Within r2SCAN+rVV10, 2H-MoTe2 (P63/mmc) with Re on 2% of the Mo sites (2.6×10²⁰ cm⁻³) (bulk layered crystal, periodic array of neutral dopants, at the undoped r2SCAN+rVV10 lattice, a competing form, site symmetry -6m2) (remark: not checked against measurements) is found to have an energy difference from the preferred form (site symmetry mm2) of 0.08 eV, a mean NN distance d_NN of Re of 2.693 Å, an off-site displacement of the rhenium atom of 0.00 Å and a net magnetisation per impurity atom of 0.60 Bohr magnetons.